First-principles data

We ran r2SCAN+rVV10 and r2SCAN on YAg3Te3 in No. 148 and found that its Frohlich constant for electrons is 0.533, its e⁻ polaron binding energy is 9.9 meV, its polaronic electron mass is 0.22 m_e, its hole Fröhlich parameter αh is 0.703, its Eb (hole polaron) is 13 meV and its hole effective mass including the polaron correction is 0.51 m_e.